Computed values

LiMg7 (space group P-6m2) (under +0.5% of biaxial strain in the (0001) plane) was studied in PBEsol, where its lattice constant a equals 6.373 Å and its lattice constant c equals 5.049 Å. Within PBEsol, Bi substituting for Sn (next to 1 Ge and 3 Si) in Sn2GeSi (space group R3m) (1 in 14) is found to have a lattice constant a of 4.295 Å, a lattice constant c of 21.18 Å, a mean distance from the doped site to its 4 nearest neighbours of 2.742 Å and a change in volume per atom of 1.597 %. A Sn atom occupying a Bi lattice site (next to 4 Se and 2 Te) in BiSbSeTe2 (space group P1, no. 1) (1 in every 6 substituted) was studied in PBE+D3(BJ), where its lattice constant a equals 4.228 Å, its lattice constant b equals 7.289 Å, its lattice constant c equals 10.21 Å, its mean distance from the doped site to its 6 nearest neighbours equals 2.992 Å and its change in volume per atom equals -1.192 %. An In atom occupying a Si lattice site (site 2 of 3) in ordered Ge0.25Si0.75C (space group P3m1, no. 156) (16.7% In doping) was studied in PBEsol, where its lattice constant a equals 3.147 Å, its lattice constant c equals 10.59 Å, its mean distance from the doped site to its 4 nearest neighbours equals 2.168 Å and its change in volume per atom equals 5.856 %. Sb substituting for S (site 2 of 4) in Mo3ReS8 (space group Imm2) (6.25% Sb) was studied in PBE+D3(BJ), where its lattice constant a equals 3.154 Å, its lattice constant b equals 24.56 Å, its lattice constant c equals 5.443 Å, its mean distance from the doped site to its 3 nearest neighbours equals 2.756 Å and its change in volume per atom equals 2.263 %. Within PBEsol, an In atom occupying a Sn lattice site in ordered Sn0.5Ge0.5 (space group Pmma, no. 51) (25% In doping) is found to have a lattice constant a of 4.020 Å, a lattice constant b of 4.384 Å, a lattice constant c of 6.394 Å, a mean distance from the doped site to its 4 nearest neighbours of 2.718 Å and a change in volume per atom of -1.386 %. Within PBE, a Hg atom occupying an In lattice site (site 2 of 2) in Sc2In2AlGaN6 (space group Pmm2, no. 25) (1 in every 4 substituted) is found to have a lattice constant a of 3.170 Å, a lattice constant b of 4.572 Å, a lattice constant c of 9.484 Å, a mean distance from the doped site to its 6 nearest neighbours of 2.408 Å and a change in volume per atom of 1.253 %. An In atom occupying a Cd lattice site in ZnCdGe2P4 (space group I-4, no. 82) (1 in every 4 substituted) was studied in PBEsol, where its lattice constant a equals 5.591 Å, its lattice constant c equals 10.84 Å, its mean distance from the doped site to its 4 nearest neighbours equals 2.540 Å and its change in volume per atom equals 1.091 %.